{"compound": "D022 NbAl3", "space_group": "I4/mmm", "system": "Pt substituting for Nb, 1 in 9", "method": "SevenNet-l3i5 (machine-learned potential)", "substitution energy [eV]": 0.1}
{"compound": "FeIn2O4", "space_group": "I41/amd", "system": "Cu substituting for Fe, 1 in 4", "method": "r2SCAN", "remark": "doubtful: it includes the strain energy of another functional's geometry", "substitution energy [eV]": 0.3}
{"compound": "hafnium copper silicide Hf4CuSi", "space_group": "P4/mcc, tetragonal", "system": "Zr_Hf, on 1 of 16 sublattice sites", "method": "PET-OMat-S (machine-learned potential)", "substitution energy [eV]": 0.0}
{"compound": "monoclinic lanthanum tantalate", "space_group": "P2_1/c, monoclinic", "system": "Sn_Ta, on 1 of 4 sublattice sites", "method": "r2SCAN+D3(BJ)", "remark": "doubtful: it includes the strain energy of another functional's geometry", "substitution energy [eV]": 7.1}